crystal	space group	case	measured	functional	remark	result
AuCOCl	Cmcm	-	-	r2SCAN+rVV10	-	cell volume per atom 20.3 Å3/atom
kappa-phase Hf9Mo4Si	-	-	-	r2SCAN	-	E_form -0.23 eV atom⁻¹
1T-ZrS2	P-3m1	-	density = 3.82 g/cm³ (hexagonal, theoretical density), cohesive energy = 5.98 eV per atom (heats of formation)	PBE	-	density 3.24 g cm⁻³; cohesive energy 5.67 eV atom⁻¹
VMo2C2	Cmc21	-	-	r2SCAN	-	magnetic moment per atom 0.00 μ_B/atom
CsCuF4	P4/nmm	-	-	r2SCAN	-	density 4.82 g cm⁻³; decomposition energy ΔE_d (compound minus competing phases) -23 meV per atom; cohesive energy 3.55 eV atom⁻¹
Mo3Mn3B8	Pmm2	-	-	r2SCAN	the magnetic order is undecided	magnetic moment per atom 0.00 μ_B/atom
Li2AcSi2	I4/mmm	-	-	r2SCAN	-	density 4.62 g cm⁻³; decomposition energy ΔE_d (compound minus competing phases) 21 meV per atom; cohesive energy 3.70 eV atom⁻¹; DOS at the Fermi level 0.31 per eV per atom
Li2VO3	R-3c	-	-	r2SCAN	-	E_form -2.41 eV atom⁻¹
Be3O2F2	Pmc21	-	-	r2SCAN+rVV10	-	E_form -3.21 eV atom⁻¹
MgBe2As2	P-3m1	-	-	r2SCAN+rVV10	-	cell volume per atom 15.8 Å3/atom
ZrOs2Si2	Pbcm	-	-	r2SCAN	-	E_form -0.65 eV atom⁻¹
9R-BaMnO3	R-3m	-	-	r2SCAN+rVV10	-	E_form -2.70 eV atom⁻¹
danburite (CaSi2B2O8)	-	-	-	r2SCAN	-	calculated smallest direct gap 6.48 eV
Os2Ir3Be4	I4/mmm	-	-	r2SCAN	-	magnetic moment per atom 0.00 μ_B/atom
BaB2C2	I4/mcm	-	-	r2SCAN	-	E_form -0.30 eV atom⁻¹
dihafnium sulfide	P63/mmc	-	density = 11 g/cm³ (x-ray)	r2SCAN+D4	-	density 11.17 g cm⁻³; DOS at the Fermi level 0.37 per eV per atom
KCuF4	P-62m	-	-	r2SCAN	-	E_form -2.19 eV atom⁻¹
Pb2CuO2Cl2	I4/mmm	-	-	r2SCAN+rVV10	-	E_form -1.22 eV atom⁻¹
YCd2	I4/mmm	-	-	r2SCAN	-	magnetic moment per atom 0.09 μ_B/atom
ferrous chloride	C2/m	double counting: following, kelvin: 600	-	PBEsol+DMFT at 600 K, paramagnetic	-	maximum persistent local magnetic moment along one axis in the paramagnetic state (DMFT) 3.9 μB; maximum instantaneous local moment along a single axis (DMFT) 3.89 μB
barite-type potassium perchlorate	-	-	-	diffusion Monte Carlo on cohesion (with LDA's fixed nodes, against r2SCAN+rVV10)	-	cohesive energy correction ΔE_coh from diffusion quantum Monte Carlo -0.22 eV atom⁻¹
Rb2Pt3Se4	Fmmm	-	-	r2SCAN+rVV10	-	cell volume per atom 26.7 Å3/atom
HfTiTaB6	P63/mmc	-	-	r2SCAN	-	cell volume per atom 9.2 Å3/atom
KNaO	P4/nmm	-	-	r2SCAN	-	density 2.67 g cm⁻³; cohesive energy 2.85 eV atom⁻¹